Simulation summary

compound & space group & system & functional & remark & result & experimental value \\
\hline
Bi2Sr5O2 & No. 123 & - & strained cells' levels (r2SCAN, without spin-orbit coupling) & - & electrons' deformation potential 3.7 eV & - \\
Al4NiY & No. 63 & - & DFT (PBEsol) & - & bulk modulus 99 GPa & - \\
(101)-oriented Ga2Ca3O6 surface & No. 139 & - & r2SCAN+rVV10 & - & surface energy 1.0 J/m² & - \\
ZrCs2Cl4F2 & No. 12 & - & BSE on r2SCAN & - & linear dichroism of the Cl K edge 0.23 Mb; depth of the Cl K edge's first peak under the conduction band by the Bethe-Salpeter equation 2.5 eV & - \\
PbBaSi2O6 & No. 4 & - & r2SCAN, of the electrons alone, at long wavelengths & - & birefringence 0.036; refractive index 1.778 & - \\
YSc2Te & Cmcm & (011) surface & r2SCAN+rVV10 & - & surface energy 1.2 J/m² & - \\
(310)-oriented ordered ZnSnAs0.5P1.5 surface & No. 5 & - & DFT (r2SCAN) & may be polar & surface energy 0.9 J/m² & - \\
lithium aluminum selenide (LiAlSe2) & No. 122 & - & DFT (r2SCAN) & - & volume 23 Å³ per atom & - \\
ZnMg2S3 & No. 9 & - & r2SCAN+rVV10, at 300 K with vibrations & - & volume at 300 K with vibrations by r2SCAN 21.59 Å³ per atom & - \\
A15 Ta3Au & Pm-3n & - & DFT (r2SCAN) & - & calculated band gap 0.0 eV & band gap = 0 eV (A15, a metal, no gap) \\
Os7Sc4Ge6 & No. 229 & - & DFT (r2SCAN) & - & formation energy -0.5 eV per atom & - \\
Ta2Cu3O8 & No. 2 & - & Boltzmann equation in the hybrid HSE06 & - & share of the lattice thermal conductivity that is tunnelling between modes at 300 K by the Boltzmann equation in HSE06 5.41 %; mean width of the phonons, as a share of their frequency, in HSE06 at 300 K 2.1 % & - \\
CaGeF6 & No. 148 & - & hybrid DFT (HSE06) & - & calculated least direct gap 9.03 eV & - \\
(10-10)-oriented Ga4In2O9 surface & No. 165 & - & DFT (r2SCAN) & - & surface energy 1.3 J/m² & - \\
SnIrNp & No. 38 & - & DFT (r2SCAN) & - & magnetic moment 0.0 μB per atom & - \\
Sc5BiSe4 & No. 71 & - & r2SCAN+rVV10 & - & magnetic moment 0.0 μB per atom & - \\
(113)-oriented W2Sr3O9 surface & No. 15 & - & DFT (r2SCAN) & - & surface energy 0.6 J/m² & - \\
Er4SiTe3 & Cmmm & - & r2SCAN+rVV10 & 4f moments left out & magnetic moment 0.0 μB per atom & - \\
CoFe6Si & No. 123 & - & DFT (r2SCAN) & - & formation energy -0.1 eV per atom & - \\
InCu2Th & No. 225 & - & DFT (r2SCAN) & - & magnetic moment 0.0 μB per atom & - \\
magnesium zirconate (MgZrO3) & No. 161 & - & the Bethe-Salpeter equation (on r2SCAN's bands) & - & binding energy of the lowest singlet exciton by the Bethe-Salpeter equation 1.004 eV; height of the lowest singlet exciton above the lowest triplet 137.2 meV; best-polarised oscillator strength of the first bright exciton 1.0 per nm³; total oscillator strength of the first bright exciton 0.35 per nm³; separation of the lowest singlet from the first that isn't dark 4 meV; height of the first bright exciton above the lowest singlet 4 meV & - \\
zincblende cadmium sulfide & No. 216 & - & r2SCAN+rVV10 & - & density 4.79 g/cm³; energy above competing phases -393 meV/atom; cohesive energy 2.99 eV/atom & density = 4.82 g/cm³ (cubic); CdS (P63mc): cohesive energy = 128 kcal/mol \\
CrNbGe & No. 189 & non-spin-polarized & r2SCAN+rVV10 & - & density 8.32 g/cm³; cohesive energy 5.11 eV/atom; states at Fermi level 0.533 per eV per atom & - \\
La3As2S & No. 71 & - & DFT (r2SCAN) & - & magnetic moment 0.0 μB per atom & - \\